Compound, System, Method, Remark, Result
aqueous cleavage of the Si-N bond of Si(OSi(OH)3)(OH)2-NHSiH3 (a cluster model of nitride with silica on it) by water (helped by NH3), "explicit solvation by 3 further H2O, 1 mol dm⁻³ etchant, by an associative mechanism", LC-ωPBE-D3(BJ)/SMD//B3LYP-D4, this method missed its lab check, "ΔG of the reactant complex vs. separated reactants (25 °C) 12.2 kJ/mol; G_rel of the Si–O bond-forming, H-transfer transition state TS1 (25 °C, zero at separated reactants) 52.4 kJ/mol; free energy of intermediate 1 (adduct) at 25 °C with respect to the separated reactants 34.8 kJ/mol; ΔG‡(TS2, H transfer) measured from the separated reactants at 25 °C 55.6 kJ/mol; Gibbs free energy of the second intermediate (adduct) relative to the separated reactants at 25 °C 20.7 kJ/mol; Gibbs energy ΔG of the post-reactive complex relative to the reactants at infinite separation (25 °C) -14.3 kJ/mol"
the aqueous cleavage of the Mo-O bond of MoO2(OH)-OMoO2OH (a cluster model of MoO3) by acid hydrolysis with H3O⁺, "1 further explicit water, etchant at 1 mol/L, hydrolysis", ωB97M-V/C-PCM//B3LYP-D4, "this method missed its lab check; includes the metal's uptake of water; the metal may hold too few waters; with so few waters the separated reactants lie too high, so the etchant seems too reactive; forms with a further bridge, which can be much lower, were left out", ΔG of the reactant complex vs. separated reactants (25 °C) 9.7 kJ/mol; Gibbs energy ΔG of the post-reactive complex relative to the reactants at infinite separation (25 °C) 72.1 kJ/mol
the aqueous cleavage of the Si-N bond of Si(OH)2F-NHSiH3 (a cluster model of silicon nitride) by HF with HCl, "3 further explicit waters, etchant at 1 mol/L, its parts already together, associative path", PBE0-D3(BJ)/SMD//B3LYP-D4, this method missed its lab check, "ΔG of the reactant complex vs. separated reactants (25 °C) 12.5 kJ/mol; ΔG‡(TS1) vs. separated reactants (Si–F formation, 25 °C) 33.0 kJ/mol; ΔG(separated reactants → intermediate adduct) at 25 °C -20.4 kJ/mol; free energy of the second transition state (Si–N bond breaking) relative to the isolated reactants at 25 °C -7.3 kJ/mol; Gibbs energy ΔG of the post-reactive complex relative to the reactants at infinite separation (25 °C) -66.0 kJ/mol"
aqueous-phase B–N bond cleavage of B(NH₂)(OH)–NHB(NH₂)₂ by molecular HF (cluster model of boron nitride), "explicit solvation by 3 further H2O, 1 mol dm⁻³ etchant, by an associative mechanism", PBE0-D3(BJ)/SMD//B3LYP-D4, this method missed its lab check, "ΔG of the reactant complex vs. separated reactants (25 °C) 6.0 kJ/mol; ΔG‡(TS1) vs. separated reactants (B–F formation, 25 °C) 37.1 kJ/mol; free energy of intermediate 1 (adduct) at 25 °C with respect to the separated reactants -15.9 kJ/mol; Gibbs free energy of the second intermediate (adduct) relative to the separated reactants at 25 °C 7.0 kJ/mol; free energy of adduct intermediate IM3 with respect to the isolated reactants at 25 °C 1.7 kJ/mol; ΔG(TS4) vs. separated reactants (B–N cleavage, 25 °C) 23.5 kJ/mol"
"aqueous cleavage of the Sn-O bond of Sn(OH)3-OIn(OH)2(H2O) (a cluster model of an oxide of In, Ga, Zn or Sn, such as IGZO or ITO) by oxalic acid", "pathway with the entering group first bound to the metal, at 1 M etchant with 3 more explicit waters", PBE0-D3(BJ)/SMD//B3LYP-D4, "this method missed its lab check; includes the metal's uptake of water; the metal may hold too few waters; forms with a further bridge, which can be much lower, were left out", "ΔG of the reactant complex vs. separated reactants (25 °C) -46.0 kJ/mol; ΔG‡(TS1) vs. separated reactants (Sn–O formation, 25 °C) -36.8 kJ/mol; relative Gibbs energy ΔG of the intermediate (bond uncleaved, incoming non-water group bound to the metal, 25 °C, separated reactants as zero) -95.3 kJ/mol; ΔG_TS2 (Sn-O breaking + H transfer, T = 25 °C, relative to the free reactants) -24.3 kJ/mol; Gibbs energy ΔG of the post-reactive complex relative to the reactants at infinite separation (25 °C) -79.6 kJ/mol"
H₃PO₄-mediated Al–As bond scission in the AlAs model cluster AlCl₂(H₂O)-AsH₂ in water, "pathway with the entering group first bound to the metal, at 1 M etchant with 3 more explicit waters", r2SCAN-D4/SMD//B3LYP-D4, this method missed its lab check; includes the metal's uptake of water; the metal may hold too few waters, "ΔG of the reactant complex vs. separated reactants (25 °C) -10.4 kJ/mol; TS1 Gibbs energy minus the sum of the isolated reactant Gibbs energies (H transfer, T = 25 °C) 2.1 kJ/mol; Gibbs energy of the first intermediate relative to the separated reactants, with the bond whole and no new group other than water on the metal, 25 °C -71.8 kJ/mol; Gibbs energy of the Al–O bond-forming transition state (TS2) at 25 °C measured from the reactants at infinite separation -22.1 kJ/mol; G(INT2) − G(separated reactants) at 25 °C (bond intact, new non-aqua ligand on the metal) -89.0 kJ/mol; Gibbs free energy of TS3 (Al-As bond cleavage) relative to the separated reactants at 25 °C -88.2 kJ/mol"
the aqueous cleavage of the Si-N bond of SiF3-N(SiH3)2 (a cluster model of silicon nitride) by F⁻, "1 further explicit water, etchant at 1 mol/L, associative path", ωB97M-V/SMD//B3LYP-D4, "this method missed its lab check; with so few waters the separated reactants lie too high, so the etchant seems too reactive", ΔG of the reactant complex vs. separated reactants (25 °C) 30.2 kJ/mol; free energy of intermediate 1 (adduct) at 25 °C with respect to the separated reactants -78.8 kJ/mol; Gibbs energy of the Si–O bond-forming transition state (TS2) at 25 °C measured from the reactants at infinite separation -50.2 kJ/mol; Gibbs free energy of the second intermediate (adduct) relative to the separated reactants at 25 °C -51.4 kJ/mol; free energy of the H-transfer transition state TS3 relative to the isolated reactants at 25 °C -5.5 kJ/mol; free energy of adduct intermediate IM3 with respect to the isolated reactants at 25 °C -69.4 kJ/mol
"Cd(OH)(H₂O)₂-SeH + Br₂ reaction in water (Cd–Se bond oxidation, cluster model of CdSe)", "explicit solvation by 3 extra waters, 1 molar etchant, oxidation in more than one elementary step", ωB97M-V/SMD//B3LYP-D4, this method missed its lab check; includes the metal's uptake of water; the metal may hold too few waters, "ΔG of the reactant complex vs. separated reactants (25 °C) 8.3 kJ/mol; free energy of the second intermediate with respect to the isolated reactants (bond unbroken, oxidant already split, no added non-aqua ligand on the metal), 25 °C -86.6 kJ/mol; Gibbs energy of the third intermediate relative to the separated reactants (with the bond whole and no new group other than water on the metal after the oxidant has split, 25 °C) -97.9 kJ/mol; ΔG(TS4) vs. separated reactants (Cd-Br formation, 25 °C) -92.4 kJ/mol; Gibbs energy of the fourth intermediate relative to the separated reactants (with the bond whole and a new group other than water on the metal after the oxidant has split, 25 °C) -108.2 kJ/mol; Gibbs energy ΔG of the post-reactive complex relative to the reactants at infinite separation (25 °C) -168.4 kJ/mol"
Si-Si bond oxidation by H₂O₂ in water (silicon cluster model SiH₂(SiH₃)-SiH₃), "explicit solvation by 2 extra waters, 1 molar etchant, oxidation in more than one elementary step", r2SCAN-D4/SMD//B3LYP-D4, this method missed its lab check, "ΔG of the reactant complex vs. separated reactants (25 °C) 24.5 kJ/mol; ΔG‡(TS1) vs. separated reactants (Si–O formation, 25 °C) 117.3 kJ/mol; Gibbs energy of the uncleaved intermediate referenced to infinitely separated reactants at 25 °C 104.0 kJ/mol; free energy of the second transition state (formation of the Si-O bond with cleavage of the Si-Si and O-O bonds) with respect to the isolated reactants at 25 °C 96.6 kJ/mol; Gibbs energy ΔG of the post-reactive complex relative to the reactants at infinite separation (25 °C) -452.4 kJ/mol"
oxidation of the Si-Si bond in the SiH₃-SiH₃ cluster (a model for silicon) by H₂O₂ in aqueous medium, "explicit solvation by 6 extra waters, 1 molar etchant, oxidation in more than one elementary step", ωB97M-V/C-PCM//B3LYP-D4, this method missed its lab check, "ΔG of the reactant complex vs. separated reactants (25 °C) 35.5 kJ/mol; Gibbs free energy of the first transition state (Si-O bond formation and 2 H transfers) relative to the separated reactants at 25 °C 109.6 kJ/mol; ΔG(separated reactants → intermediate adduct) at 25 °C 98.8 kJ/mol; ΔG(TS2) vs. separated reactants (Si–O forming, Si–Si and O–O breaking, 2 H transfers, 25 °C) 137.8 kJ/mol; Gibbs energy ΔG of the post-reactive complex relative to the reactants at infinite separation (25 °C) -473.2 kJ/mol"
breaking of the Si-O bond of Si(OH)₃-OH by the OH⁻ anion in aqueous medium, "explicit solvation by 2 further H2O, 1 mol dm⁻³ etchant, by an associative mechanism", ωB97M-V/C-PCM//B3LYP-D4, this method missed its lab check, "ΔG of the reactant complex vs. separated reactants (25 °C) -24.5 kJ/mol; ΔG‡(TS1) vs. separated reactants (Si–O formation, 25 °C) 18.3 kJ/mol; ΔG(separated reactants → intermediate adduct) at 25 °C -4.0 kJ/mol; free energy of the second transition state (Si–O bond breaking) relative to the isolated reactants at 25 °C 19.5 kJ/mol; Gibbs energy ΔG of the post-reactive complex relative to the reactants at infinite separation (25 °C) -28.0 kJ/mol"
the aqueous cleavage of the Ge-Ge bond of Ge(OGeH3)(GeH3)2-GeH3 (a cluster model of germanium under its native oxide) by HF, "3 further explicit waters, etchant at 1 mol/L, direct path with no adduct", PBE0-D3(BJ)/SMD//B3LYP-D4, this method missed its lab check, "ΔG of the reactant complex vs. separated reactants (25 °C) 13.1 kJ/mol; G(TS1) − G(separated reactants) for Ge–F formation, Ge–Ge cleavage and H transfer at 25 °C 142.5 kJ/mol; relative free energy of the post-cleavage intermediate carrying a new group on its center (25 °C, sum of isolated reactants set to zero) 126.3 kJ/mol; Gibbs energy ΔG of the post-reactive complex relative to the reactants at infinite separation (25 °C) 21.8 kJ/mol"
aqueous cleavage of the Si-O bond of Si-OH at a bridgehead of the cage Si(OSiH2O)3SiH (a cluster model of SiO2) by H3PO4, "explicit solvation by 3 further H2O, 1 mol dm⁻³ etchant, by an associative mechanism", LC-ωPBE-D3(BJ)/SMD//B3LYP-D4, this method missed its lab check, "ΔG of the reactant complex vs. separated reactants (25 °C) 21.8 kJ/mol; ΔG‡(TS1) vs. separated reactants (Si–O formation, 25 °C) 61.4 kJ/mol; free energy of intermediate 1 (adduct) at 25 °C with respect to the separated reactants 49.8 kJ/mol; Gibbs free energy of the second intermediate (adduct) relative to the separated reactants at 25 °C 57.3 kJ/mol; Gibbs free energy of TS3 (Si-O bond cleavage) relative to the separated reactants at 25 °C 62.6 kJ/mol; Gibbs energy ΔG of the post-reactive complex relative to the reactants at infinite separation (25 °C) 15.5 kJ/mol"
the aqueous oxidation of the Ge-H bond of GeH3-H by peracetic acid with HF, "3 further explicit waters, etchant at 1 mol/L, its parts already together, one-step oxidation", ωB97M-V/SMD//B3LYP-D4, this method missed its lab check, ΔG of the reactant complex vs. separated reactants (25 °C) 22.6 kJ/mol; Gibbs energy ΔG of the post-reactive complex relative to the reactants at infinite separation (25 °C) -360.8 kJ/mol
the aqueous cleavage of the Ge-Ge bond of GeH(OH)2-GeH3 (a cluster model of germanium) by NH2O⁻, "3 further explicit waters, etchant at 1 mol/L, associative path", r2SCAN-D4/SMD//B3LYP-D4, this method missed its lab check, "ΔG of the reactant complex vs. separated reactants (25 °C) -4.4 kJ/mol; free energy of intermediate 1 (adduct) at 25 °C with respect to the separated reactants 4.7 kJ/mol; Gibbs energy change from the separated reactants to transition state 2 (Ge–Ge bond scission) at 25 °C 65.4 kJ/mol; Gibbs free energy of the second intermediate (bond cleaved, new group on the central atom) relative to the separated reactants at 25 °C 45.3 kJ/mol; free energy of the H-transfer transition state TS3 relative to the isolated reactants at 25 °C 54.1 kJ/mol; Gibbs energy ΔG of the post-reactive complex relative to the reactants at infinite separation (25 °C) -0.9 kJ/mol"
"Si–Si bond-breaking reaction of OH⁻ with SiH₃-SiH₃, a cluster model for silicon, in water", "explicit solvation by 6 further H2O, 1 mol dm⁻³ etchant, by an associative mechanism", LC-ωPBE-D3(BJ)/SMD//B3LYP-D4, this method missed its lab check, "ΔG of the reactant complex vs. separated reactants (25 °C) 24.3 kJ/mol; G_rel of the Si–O bond-forming, H-transfer transition state TS1 (25 °C, zero at separated reactants) 49.7 kJ/mol; free energy of intermediate 1 (adduct) at 25 °C with respect to the separated reactants 44.7 kJ/mol; Gibbs energy change from the separated reactants to transition state 2 (Si–Si bond scission) at 25 °C 58.7 kJ/mol; Gibbs free energy of the second intermediate (bond cleaved, new group on the central atom) relative to the separated reactants at 25 °C 46.8 kJ/mol; free energy of the H-transfer transition state TS3 relative to the isolated reactants at 25 °C 44.0 kJ/mol"
HF-mediated Mo–O bond scission in the MoO₃ model cluster MoO₂(OH)-OMoO₂OH in water, "no further explicit waters, etchant at 1 mol/L, a path on which the metal first binds the new group", r2SCAN-D4/SMD//B3LYP-D4, "this method missed its lab check; includes the metal's uptake of water; the metal may hold too few waters; forms with a further bridge, which can be much lower, were left out", "ΔG of the reactant complex vs. separated reactants (25 °C) 5.7 kJ/mol; G_rel of the Mo–F bond-forming, H-transfer transition state TS1 (25 °C, zero at separated reactants) 24.2 kJ/mol; relative Gibbs energy ΔG of the intermediate (bond uncleaved, incoming non-water group bound to the metal, 25 °C, separated reactants as zero) -24.3 kJ/mol; free energy of the second transition state (Mo–O bond breaking) relative to the isolated reactants at 25 °C 11.2 kJ/mol; Gibbs energy ΔG of the post-reactive complex relative to the reactants at infinite separation (25 °C) 4.4 kJ/mol"
reaction of F⁻ in water that breaks the Si-O bond of Si(CH₂Cl)(CH₃)₂-OSiH₃ (cluster model of a silylated oxide or low-k film), "explicit solvation by 3 further H2O, 1 mol dm⁻³ etchant, by an associative mechanism", ωB97M-V/SMD//B3LYP-D4, this method missed its lab check, "ΔG of the reactant complex vs. separated reactants (25 °C) 35.3 kJ/mol; ΔG‡(TS1) vs. separated reactants (Si–F formation, 25 °C) 80.3 kJ/mol; ΔG(separated reactants → intermediate adduct) at 25 °C 66.2 kJ/mol; free energy of the second transition state (Si–O bond breaking) relative to the isolated reactants at 25 °C 80.5 kJ/mol; Gibbs energy ΔG of the post-reactive complex relative to the reactants at infinite separation (25 °C) 67.1 kJ/mol"
HCl-mediated Ga–N bond scission in the GaN model cluster Ga(OH)₂(H₂O)-NHGa(OH)₂(H₂O) in water, "3 additional explicit water molecules, 1 M preassociated etchant, incoming ligand binds to the metal first", r2SCAN-D4/SMD//B3LYP-D4, "this method missed its lab check; includes the metal's uptake of water; the metal may hold too few waters; forms with a further bridge, which can be much lower, were left out", ΔG of the reactant complex vs. separated reactants (25 °C) -35.2 kJ/mol
the aqueous cleavage of the Si-O bond of SiF3-OAl(OH)2(H2O) (a cluster model of a silicate of Al) by HF, "3 further explicit waters, etchant at 1 mol/L, associative path", PBE0-D3(BJ)/SMD//B3LYP-D4, "this method missed its lab check; includes the metal's uptake of water; the metal may hold too few waters; forms with a further bridge, which can be much lower, were left out", "ΔG of the reactant complex vs. separated reactants (25 °C) -24.4 kJ/mol; ΔG‡(TS1) vs. separated reactants (Si–F formation, 25 °C) 12.0 kJ/mol; free energy of intermediate 1 (adduct) at 25 °C with respect to the separated reactants -11.1 kJ/mol; ΔG‡(TS2, H transfer) measured from the separated reactants at 25 °C -8.9 kJ/mol; Gibbs free energy of the second intermediate (adduct) relative to the separated reactants at 25 °C -11.6 kJ/mol; ΔG(isolated reactants → TS3) at 25 °C with the Si-O bond forming in TS3 21.1 kJ/mol"
Ge–O bond cleavage by aqueous F⁻ in Ge(OH)₃-OSiH₃ (a cluster model of SiGe oxide), "explicit solvation by 2 further H2O, 1 mol dm⁻³ etchant, by an associative mechanism", ωB97M-V/C-PCM//B3LYP-D4, this method missed its lab check, "ΔG of the reactant complex vs. separated reactants (25 °C) -6.7 kJ/mol; ΔG‡(TS1) vs. separated reactants (Ge–F formation, 25 °C) -2.0 kJ/mol; ΔG(separated reactants → intermediate adduct) at 25 °C -22.4 kJ/mol; free energy of the second transition state (Ge–O bond breaking) relative to the isolated reactants at 25 °C 31.2 kJ/mol; Gibbs energy ΔG of the post-reactive complex relative to the reactants at infinite separation (25 °C) -9.2 kJ/mol"
the aqueous oxidation of the Si-Si bond of SiH2(SiH3)-SiH3 (a cluster model of silicon) by HO2⁻, "2 further explicit waters, etchant at 1 mol/L, multistep oxidation", PBE0-D3(BJ)/SMD//B3LYP-D4, this method missed its lab check, "ΔG of the reactant complex vs. separated reactants (25 °C) 34.2 kJ/mol; Gibbs energy of the uncleaved intermediate referenced to infinitely separated reactants at 25 °C 27.0 kJ/mol; ΔG‡ of TS2 for Si–O formation with Si–Si cleavage, O–O cleavage and H transfer at 25 °C, measured from the separated reactants 51.3 kJ/mol; Gibbs energy ΔG of the post-reactive complex relative to the reactants at infinite separation (25 °C) -469.9 kJ/mol"
"Si-Si bond rupture of SiHF-Si under attack by HF₂⁻ (with NH₄⁺) in aqueous solution, on an edge of a ten-atom cage of silicon with H caps, as on a (100) face (cluster model)", "1 M pre-complexed etchant, +3 explicit H2O, associative route", LC-ωPBE-D3(BJ)/SMD//B3LYP-D4, this method missed its lab check, "ΔG of the reactant complex vs. separated reactants (25 °C) 21.7 kJ/mol; G_rel of the Si–F bond-forming, H-transfer transition state TS1 (25 °C, zero at separated reactants) 30.1 kJ/mol; free energy of intermediate 1 (adduct) at 25 °C with respect to the separated reactants 14.6 kJ/mol; Gibbs free energy of the second intermediate (bond cleaved, new group on the central atom) relative to the separated reactants at 25 °C 80.3 kJ/mol; third transition-state free energy at 25 °C for silicon–oxygen bond formation with hydrogen transfer, referenced to infinitely separated reactants 78.7 kJ/mol; Gibbs energy ΔG of the post-reactive complex relative to the reactants at infinite separation (25 °C) -74.5 kJ/mol"
aqueous cleavage of the Si-H bond of SiH2(NH2)-H (a cluster model of hydrogen-rich nitride or polysilazane) by F⁻, "explicit solvation by 3 further H2O, 1 mol dm⁻³ etchant, by an associative mechanism", PBE0-D3(BJ)/SMD//B3LYP-D4, this method missed its lab check, "ΔG of the reactant complex vs. separated reactants (25 °C) 26.4 kJ/mol; ΔG‡(TS1) vs. separated reactants (Si–F formation, 25 °C) 46.2 kJ/mol; free energy of intermediate 1 (adduct) at 25 °C with respect to the separated reactants 37.7 kJ/mol; ΔG‡(TS2, H transfer) measured from the separated reactants at 25 °C 44.0 kJ/mol; Gibbs free energy of the second intermediate (adduct) relative to the separated reactants at 25 °C 26.0 kJ/mol; ΔG(isolated reactants → TS3) at 25 °C with the Si-O bond forming in TS3 65.1 kJ/mol"